{"formula": "MgNi2O3", "sg": "P-3m1", "xc": "r²SCAN+U", "root-mean-square displacement of magnesium along the c axis at 298 K [Å]": 0.066, "r.m.s. amplitude of thermal vibration of Mg transverse to the c-axis at T = 298 K [Å]": 0.062, "root-mean-square displacement of nickel along the c axis at 298 K [Å]": 0.059, "r.m.s. amplitude of thermal vibration of Ni transverse to the c-axis at T = 298 K [Å]": 0.059, "root-mean-square displacement of oxygen along the c axis at 298 K [Å]": 0.066, "r.m.s. amplitude of thermal vibration of O transverse to the c-axis at T = 298 K [Å]": 0.065}
{"formula": "Sr2PN3", "sg": "Cmce", "xc": "r²SCAN", "root-mean-square displacement of nitrogen atoms along a at 298 K [Å]": 0.076, "r.m.s. amplitude of vibration of nitrogen parallel to the b axis at 298 K [Å]": 0.080, "root-mean-square displacement of nitrogen along the c axis at 298 K [Å]": 0.074}
{"formula": "Er5Sb3", "sg": "P63/mcm", "xc": "r²SCAN+rVV10", "root-mean-square displacement of erbium along the c axis at 298 K [Å]": 0.086, "r.m.s. amplitude of thermal vibration of Er transverse to the c-axis at T = 298 K [Å]": 0.081, "root-mean-square displacement of antimony along the c axis at 298 K [Å]": 0.089, "r.m.s. amplitude of thermal vibration of Sb transverse to the c-axis at T = 298 K [Å]": 0.075}
{"formula": "Sr2ZnUO6", "sg": "P21/c", "xc": "r²SCAN", "root-mean-square displacement of strontium atoms along a at 298 K [Å]": 0.090, "r.m.s. amplitude of vibration of strontium parallel to the b axis at 298 K [Å]": 0.094, "root-mean-square displacement of strontium along the c axis at 298 K [Å]": 0.089, "root-mean-square displacement of zinc atoms along a at 298 K [Å]": 0.082, "r.m.s. amplitude of vibration of zinc parallel to the b axis at 298 K [Å]": 0.081, "root-mean-square displacement of zinc along the c axis at 298 K [Å]": 0.079}